DFT results

Q: What does HSE give for Yb2PbS4 in Pnma, no. 62?
A: The size of the largest magnetic moment inside any ytterbium atomic sphere is 0.79 Bohr magnetons.

Q: What does HSE give for Ba2La2Mn4O11 in Cmmm?
A: The size of the largest magnetic moment inside any manganese atomic sphere is 3.29 Bohr magnetons.

Task: estimate the HSE result for GaAgCl5 in C2/c, no. 15.
Answer: size of the largest magnetic moment inside any silver atomic sphere 0.38 Bohr magnetons

Q: What does HSE give for Fe3VP6O24 in R3, no. 146?
A: The size of the largest magnetic moment inside any iron atomic sphere is 4.10 Bohr magnetons and the size of the largest magnetic moment inside any oxygen atomic sphere is 0.29 Bohr magnetons.

Q: What does HSE give for FeLaCaSbO6 in P1, no. 1?
A: The size of the largest magnetic moment inside any iron atomic sphere is 3.44 Bohr magnetons.

Q: What does HSE give for Cu3BiSr2O6 in P4/mmm, no. 123?
A: The size of the largest magnetic moment inside any copper atomic sphere is 0.69 Bohr magnetons.

Q: What does HSE give for SrGe2F11 in Ima2?
A: The size of the largest magnetic moment inside any fluorine atomic sphere is 0.47 Bohr magnetons.

Task: estimate the HSE result for SnMnNa2I6 in R3, no. 146.
Answer: size of the largest magnetic moment inside any manganese atomic sphere 4.62 Bohr magnetons

Q: What does HSE give for Ti2MgO4 in P1, no. 1?
A: The size of the largest magnetic moment inside any titanium atomic sphere is 0.71 Bohr magnetons.

Q: What does HSE give for Cs2MoBr2F4 in I4/mmm?
A: The size of the largest magnetic moment inside any molybdenum atomic sphere is 1.05 Bohr magnetons.

Task: estimate the HSE result for K2LiPt2O6 in C2/m.
Answer: size of the largest magnetic moment inside any oxygen atomic sphere 0.17 Bohr magnetons and size of the largest magnetic moment inside any platinum atomic sphere 0.17 Bohr magnetons

Task: estimate the HSE result for K2CePuO4 in P2/m.
Answer: size of the largest magnetic moment inside any plutonium atomic sphere 4.43 Bohr magnetons and size of the largest magnetic moment inside any cerium atomic sphere 0.94 Bohr magnetons